skutterudite LaRu4P12, -1.5% biaxial strain in the (001) plane | PW91 | calculated electronic band gap 0.00 eV [experiment: unstrained LaRu4P12 (filled skutterudite, Im-3): band gap 0 eV (a metal, no gap)]
Li2PbSbBi (space group P4mm) | vdW-DF-cx | calculated electronic band gap 0.00 eV